First-principles data

RuCp2 adsorbed on amorphous SiO2 with 4.1 Si-CH3 per nm² (coverage 0.69 per nm², intact) was studied in RPA@PBEsol//r2SCAN+rVV10 (remark: not checked against measurements; one small patch, and a learned potential made the glass), where its adsorption energy (negative if bound) equals -0.40 eV. Within RPA+rSE@PBEsol//r2SCAN+rVV10, AlMe3 adsorbed on β-Si3N4(0001) with 6.0 OH and 6.0 NH per nm² (coverage 0.67 per nm², intact) (remark: not checked against measurements; counts from the monomer, though the vapour can be largely dimers; the surface is metastable, as it has a lower form) is found to have an adsorption energy (negative if bound) of -1.05 eV. RuH2(PF3)4(ads) on CO-precovered Ru(0001) with a CO areal density of 5.7 × 10^14 cm⁻² (1.59 nm² cell) was studied in rev-vdW-DF2 (remark: this method missed its lab check on clean surfaces; it may split as it lands), where its adsorption energy (negative if bound) equals -1.80 eV. Within rev-vdW-DF2//r2SCAN+rVV10, SiHMe3 adsorbed on bare monoclinic HfO2(-111) (coverage 0.76 per nm², intact) (remark: not checked against measurements) is found to have an adsorption energy (negative if bound) of -0.75 eV. Hf(NMe2)4 adsorbed on hydroxylated β-Ga2O3(010), with 5.8 terminal OH and 5.8 bridging OH per nm² (coverage 0.73 per nm², intact) was studied in ωB97M-V//r2SCAN+rVV10 (remark: not checked against measurements; at best metastable, as a reacted form is lower in r2SCAN+rVV10), where its adsorption energy (negative if bound) equals -1.87 eV. Hf(NEtMe)4 adsorbed on Si(100)-(2×1), with one Cl on each dimer atom (coverage 0.42 per nm², intact) was studied in RPBE-D3//r2SCAN+rVV10 (remark: not checked against measurements; the gap nearly closes, so it's sensitive to the cell and method), where its adsorption energy (negative if bound) equals -0.60 eV. Within rev-vdW-DF2//r2SCAN+rVV10, tBuCOOH adsorbed on hydroxylated anatase TiO2(001), with 4.7 terminal OH per nm² (coverage 0.78 per nm², intact) (remark: not checked against measurements; the real surface's reconstruction is left out) is found to have an adsorption energy (negative if bound) of -0.94 eV. Within HSE06-D3//r2SCAN+rVV10, MeNH2 adsorbed on hydroxylated α-Al2O3(0001), with 15.3 bridging OH per nm² (coverage 0.73 per nm², intact) (remark: not checked against measurements) is found to have an adsorption energy (negative if bound) of -0.58 eV. Within r2SCAN+rVV10//rev-vdW-DF2, CH3CH2I(ads) on CH2CHCH2-precovered Mo(110) with a CH2CHCH2 areal density of 2.7 × 10^14 cm⁻² (1.12 nm² cell) (remark: the same calculation in rev-vdW-DF2 missed its lab check on clean surfaces) is found to have an adsorption energy (negative if bound) of -1.20 eV and a change in adsorption energy from the clean surface (positive if weaker) of 0.36 eV. RhCl(PF3)2 adsorbed on the Rh (111) facet was studied in RPBE//rev-vdW-DF2 (remark: the same calculation in rev-vdW-DF2 missed its lab check), where its adsorption energy (negative if bound) equals -1.48 eV and its formation energy (against Rh(s), HCl(g), HF(g), PH3(g) and H2(g)) equals -3.60 eV.